4H-SnS₂, 2D form, 1-layer-thick film
functional: HSE06@PBE
ionization potential (IP): 7.32 eV
measured: SnS2 (P-3m1): ionisation energy = 6.44 eV (single crystal, 300 K, slight surface contamination, possible band bending, XPS)

TiNiSi2 in P4/mmm, neutral Ni vacancy, 32-atom cell, from the pure elements
functional: PBEsol
E_f: 1.13 eV

In₂Ag₃Au₃ in P2, #3, Ag(Au) (q = 0) (next to 6 Ag and 6 Au), 32-atom supercell, referenced to the pure elements
functional: PET-MAD-S 1.6 (machine-learned potential)
E_f: -0.02 eV

ordered In₀.₅Al₀.₅N (100) in Pna2₁, #33, d_slab = 14.4 Å
functional: PBE+D3(BJ)
computed direct band gap: 1.113 eV
measured: In0.5Al0.5N (alloy, wurtzite, P63mc): optical gap = 2.56 eV (film, sputtered on sapphire, degenerate n-type 10^20-10^21 cm-3, Burstein-Moss shifted)

9R Li in R-3m, Y substituting for Li (site 1 of 2), 1 in 48
functional: PBE
D(E) averaged from about 0.4 eV below to about 0.4 eV above EF: 0.506 states/eV per atom

thortveitite-type Lu₂Si₂O₇
functional: PBE
avg. distance from Lu to its 6 NNs: 2.249 angstrom

Mo₃ZrTe₈ in Pm, #6
functional: r2SCAN+D3(BJ)
D(E) averaged from about 0.4 eV below to about 0.4 eV above EF: 0.461 states/eV per atom

GeSi₅ in P2/m, #10
functional: PBEsol
mean atomic volume: 20.6 Å³/atom

ordered Hf₀.₅Ti₀.₅Se₂ in P3̄m1, #164, Vac(Hf) (q = 0), cell size N_atoms = 24
functional: r2SCAN+D3(BJ)
D(E) averaged from about 0.4 eV below to about 0.4 eV above EF: 0.443 states/eV per atom

Al₆PAs₂Sb₃ in Pm, #6
functional: PET-OMat-S (machine-learned potential)
formation energy: -0.31 eV atom⁻¹

AlZr₂C MAX phase, Vac(Al) (q = 0), cell size N_atoms = 32
functional: r2SCAN
D(E) averaged from about 0.4 eV below to about 0.4 eV above EF: 0.403 states/eV per atom

ZnSiO₃ (100) in C2/m, #12, d_slab = 17.6 Å
functional: LDA
ionization potential (IP): 6.80 eV